Computed values

YPtGe₂ [Immm], r2SCAN-optimized geometry with lattice parameters a < b < c by r2SCAN + Boltzmann transport with a constant mean free path (remark: this method missed its lab check; so anisotropic that a polycrystal's value can lie far from the mean) => 295 K Hall concentration (unsigned, from the mean Hall coefficient) 1.63 ×10²² cm⁻³, ratio of Hall mobility to mean free path (in nm) at 295 K 1.52 cm²/Vs